Computed values

Within HSE06 hybrid DFT, N on O's site next to N on O's site in rutile GeO2 (P42/mnm) (charge +1, spin 1/2, about C1 symmetry, nucleus: Ge with 5 O at 1.87 to 1.89 Å and 1 N at 2.08 Å, 3.11 Å from the atom with the most spin) (remark: this charge is never the stable one; the isotropic part lacks core polarization) is found to have an isotropic ⁷³Ge hyperfine coupling a of -22.3 MHz and an axial ⁷³Ge hyperfine coupling b (A∥ = a + 2b) of -1.87 MHz.

Within HSE06 hybrid DFT, a defect pair of tin at the silicon position and germanium at the silicon position (SnSi–GeSi) in low quartz (silicon dioxide) (charge -1, spin 1/2, about C1 symmetry, nucleus: Ge with 4 O at 1.71 to 1.75 Å, part of the defect, 3.0 Å from the atom with the most spin) (remark: a lower, rearranged state exists; the isotropic part lacks core polarization) is found to have an isotropic ⁷³Ge hyperfine coupling a of 2.91 MHz and an axial ⁷³Ge hyperfine coupling b (A∥ = a + 2b) of 0.27 MHz.

Within r²SCAN on HSE06 geometries, Mg on Ge's site in diamond-cubic Ge (Fd-3m) (at the measured lattice, charge -1, spin 1/2, about Cs symmetry, nucleus: Ge with 3 Ge at 2.42 Å and 1 Mg at 2.57 Å, with the most spin) (remark: not fully relaxed; probably depends on the cell's size; sensitive to the k-mesh; the isotropic part lacks core polarization) is found to have an isotropic ⁷³Ge hyperfine coupling a of -17.8 MHz and an axial ⁷³Ge hyperfine coupling b (A∥ = a + 2b) of -10.1 MHz.

Silver at the silicon position (AgSi) in zinc-blende Si₀.₅Ge₀.₅ (F-43m, cubic) (an ordered alloy, charge +1, spin 1, about Cs symmetry, nucleus: Ge with 3 Si at 2.38 to 2.39 Å and 1 Ag at 2.52 Å, with the most spin) was studied in HSE06 hybrid DFT (remark: the isotropic part lacks core polarization), where its isotropic ⁷³Ge hyperfine coupling a equals -21.7 MHz and its axial ⁷³Ge hyperfine coupling b (A∥ = a + 2b) equals -7.97 MHz.

Within DD-PBE0 on HSE06 geometries, a defect pair of zirconium at the yttrium position and germanium at the yttrium position (ZrY–GeY) in cubic yttria (Ia-3, cubic) (charge +1, spin 1/2, on the Y site with 6 O at a mean 2.28 Å and the Y site with 6 O at a mean 2.28 Å, about C1 symmetry, nucleus: Ge with 3 O at 1.84 to 1.90 Å, part of the defect and with the most spin) (remark: this charge is never the stable one; the isotropic part lacks core polarization) is found to have an isotropic ⁷³Ge hyperfine coupling a of -859 MHz and an axial ⁷³Ge hyperfine coupling b (A∥ = a + 2b) of -16.3 MHz.

Within r²SCAN on HSE06 geometries, Ge on Ga's site next to Mn on Ga's site in wurtzite GaN (P63mc) (charge +1, spin 2, about C1 symmetry, nucleus: Ge with 4 N at 1.85 to 1.89 Å, part of the defect, 3.24 Å from the atom with the most spin) (remark: the isotropic part lacks core polarization) is found to have an isotropic ⁷³Ge hyperfine coupling a of -2.45 MHz and an axial ⁷³Ge hyperfine coupling b (A∥ = a + 2b) of -0.11 MHz.

Within DD-PBE0 on HSE06 geometries, Ge on Al's site next to Ge on Al's site in wurtzite AlN (P63mc) (charge +1, spin 1/2, about Cs symmetry, nucleus: Ge with 4 N at 1.94 to 2.20 Å, part of the defect and with the most spin) (remark: this charge is never the stable one; the isotropic part lacks core polarization) is found to have an isotropic ⁷³Ge hyperfine coupling a of -776 MHz and an axial ⁷³Ge hyperfine coupling b (A∥ = a + 2b) of -6.81 MHz.